Calculated properties

BaSr2PbTe4 (Cmmm)
functional: DFT (r2SCAN)
formation energy per atom: -1.66 eV atom⁻¹

CdHfN2 (R-3m)
functional: r2SCANh
formation energy per atom: -0.97 eV atom⁻¹

Rb2Y2Al2OS6 (P-31m)
functional: DFT (r2SCAN)
formation energy per atom: -2.02 eV atom⁻¹

actinium oxyiodide (P4/nmm)
functional: r2SCAN+rVV10
formation energy per atom: -3.11 eV atom⁻¹

Cu2InGaO4 (P-3m1)
functional: r2SCAN+rVV10
formation energy per atom: -1.40 eV atom⁻¹

SiSeS (P3221)
functional: DFT (r2SCAN)
formation energy per atom: -0.61 eV atom⁻¹

VWFeCoSi2 (Pmc21)
functional: DFT (PBEsol)
formation energy per atom: -0.53 eV atom⁻¹

Ag2GaAlSe4 (I-4)
functional: DFT (r2SCAN)
formation energy per atom: -0.64 eV atom⁻¹

Fe2Al3Si (Fd-3m)
functional: DFT (r2SCAN)
formation energy per atom: -0.26 eV atom⁻¹

CaFeSb4O12 (P-1)
functional: r2SCAN+U
formation energy per atom: -1.88 eV atom⁻¹

NdYbHf2Si8C3N11 (P1)
functional: DFT (r2SCAN)
formation energy per atom: -1.27 eV atom⁻¹

Zr3Mo3SiC5 (R3m)
functional: DFT (r2SCAN)
formation energy per atom: -0.58 eV atom⁻¹